crystal, symmetry, case, functional, result, experiment
AgAlSe2, "P3m1, no. 156", -, r2SCAN+D3(BJ), lowest optical phonon frequency at Γ (imaginary shown as negative) 45.56 cm-1; average high-frequency dielectric constant 8.178; direction-averaged n(0) 2.860, "AgAlSe2 (chalcopyrite, I-42d): refractive index 2.47"
La3Y3InGa2Ge3, C2, -3% biaxial strain in the (001) plane, PET-OMat-S (machine-learned potential), lowest optical phonon frequency at Γ (imaginary shown as negative) 62.79 cm-1, -
Y2SbO2, "I4/mmm, no. 139", -, hybrid DFT (HSE06), lowest optical phonon frequency at Γ (imaginary shown as negative) 67.28 cm-1, -
PbGaAlS4, "P4/nbm, no. 125", -, MACE-MPA-0 (machine-learned potential), lowest optical phonon frequency at Γ (imaginary shown as negative) 20.48 cm-1, -
ZrSe3, "P21/m, no. 11", uniaxial strain ∥ [010]: +1%, r2SCAN+D3(BJ), lowest optical phonon frequency at Γ (imaginary shown as negative) 47.74 cm-1, -
Cd3ZnS2Te2, "R3m, no. 160", -, Stillinger-Weber (force field), lowest optical phonon frequency at Γ (imaginary shown as negative) 44.51 cm-1, -
BaAgPSe3, "P21/m, no. 11", -, DFT (PBEsol), lowest optical phonon frequency at Γ (imaginary shown as negative) -132.6 cm-1, -
Al4BNPAs3, "Cm, no. 8", -, DFT (PBEsol), lowest optical phonon frequency at Γ (imaginary shown as negative) -635.9 cm-1, -